At the r2SCAN level, the (0001) hexagonal SnGa2Au2 surface in P63/mmc (12.8 Å thick) (remark: doubtful) shows a density of states within about 0.2 eV of the Fermi energy of 0.412 states/eV per atom. At the HSE12s+SOC level, rhombohedral Bi2AsS in R-3m shows a density of states within about 0.2 eV of the Fermi energy of 0.378 states/eV per atom and a Fermi velocity averaged over the Fermi surface of 8.565 10⁵ m/s. At the HSEsol level, a freestanding sheet of rhombohedral InSb2Se in R3m (1-layer-thick film) shows a density of states within about 0.2 eV of the Fermi energy of 0.532 states/eV per atom. At the vdW-DF level, a thin (100)-oriented layer of AuTi (thickness: approx. 14 Å) shows a density of states within about 0.2 eV of the Fermi energy of 1.155 states/eV per atom, a spin polarization around the Fermi energy of 0.06 % and a largest local magnetic moment (spin contribution) of 0.966 Bohr magnetons. According to r2SCAN, the (101) tetragonal La4Ba2As3N2 surface in I4/mmm (9.5 Å thick) has a density of states within about 0.2 eV of the Fermi energy of 0.564 states/eV per atom. At the HSE06 level, the (001) orthorhombic PuSi surface in Pnma (11.2 Å thick) shows a density of states within about 0.2 eV of the Fermi energy of 0.283 states/eV per atom and a spin polarization around the Fermi energy of 27.74 %. According to PBEsol, the (11-20) trigonal Cu2Ag surface in P3112 (8.4 Å thick) has a density of states within about 0.2 eV of the Fermi energy of 0.288 states/eV per atom. According to PBEsol, a thin (110)-oriented layer of Al5Cu2Ni2Ru (film thickness ~8 Å, plane indexed on the ordered lattice) has a density of states within about 0.2 eV of the Fermi energy of 0.427 states/eV per atom. At the r2SCAN+SOC level, the (110) tetragonal Ru2WSi surface in P4/mmm (6.0 Å thick) shows a density of states within about 0.2 eV of the Fermi energy of 0.680 states/eV per atom. According to PBEsol+SOC, the (100) tetragonal TiLaGe surface in P4/nmm (4.1 Å thick) has a density of states within about 0.2 eV of the Fermi energy of 0.947 states/eV per atom, a largest local magnetic moment (spin contribution) of 0.718 Bohr magnetons and a maximum absolute site-resolved orbital moment m_orb of 0.015 Bohr magnetons. At the PBEsol level, the (11-20) hexagonal VTiC2 surface in P63/mmc (6.0 Å thick) shows a density of states within about 0.2 eV of the Fermi energy of 0.679 states/eV per atom. At the vdW-DF-C09 level, the (100) orthorhombic Pd3Se2 surface in Cmcm (5.4 Å thick) (remark: doubtful) shows a density of states within about 0.2 eV of the Fermi energy of 0.466 states/eV per atom. According to r2SCAN, the (11-20) rhombohedral Al2Y4La surface in R-3m (8.0 Å thick) has a density of states within about 0.2 eV of the Fermi energy of 1.242 states/eV per atom. According to r2SCAN, a thin (100)-oriented layer of In2Te (thickness: approx. 9 Å) has a density of states within about 0.2 eV of the Fermi energy of 0.300 states/eV per atom. According to r2SCAN+rVV10, the (001) tetragonal Sn6Co4Y surface in I-42m (13.9 Å thick) has a density of states within about 0.2 eV of the Fermi energy of 0.600 states/eV per atom. According to HSE06, the (10-10) surface of HfPtAl in P-62m (6.1 Å film) has a density of states within about 0.2 eV of the Fermi energy of 0.617 states/eV per atom. At the TM level, the (110) tetragonal La5As4S surface in I4/mmm (9.1 Å thick) shows a density of states within about 0.2 eV of the Fermi energy of 0.292 states/eV per atom. At the LDA level, the (11-20) hexagonal GaCuU surface in P63/mmc (9.1 Å thick) shows a density of states within about 0.2 eV of the Fermi energy of 1.685 states/eV per atom, a spin polarization around the Fermi energy of 47.31 % and a largest local magnetic moment (spin contribution) of 2.112 Bohr magnetons. At the WC level, the (100) surface of MoP2 in Cmc21 (9.4 Å film) shows a density of states within about 0.2 eV of the Fermi energy of 0.645 states/eV per atom. At the OFR2 level, a thin (001)-oriented layer of AlCuV (thickness ~8 Å, Au replacing the outermost Cu atoms) shows a density of states within about 0.2 eV of the Fermi energy of 0.694 states/eV per atom. At the r2SCAN+SOC level, cubic PoSe3 in Im-3m shows a density of states within about 0.2 eV of the Fermi energy of 0.516 states/eV per atom and a Fermi velocity averaged over the Fermi surface of 11.47 10⁵ m/s. At the r2SCAN level, hexagonal SnIn in P-6m2 shows a density of states within about 0.2 eV of the Fermi energy of 0.471 states/eV per atom and a Fermi velocity averaged over the Fermi surface of 13.08 10⁵ m/s. At the TASK level, the (110) tetragonal PdNb surface in P4/mmm (7.9 Å thick) shows a density of states within about 0.2 eV of the Fermi energy of 0.957 states/eV per atom. According to HSE06, the (110) monoclinic Cu4BaP2 surface in C2/m (7.6 Å thick) has a density of states within about 0.2 eV of the Fermi energy of 0.217 states/eV per atom.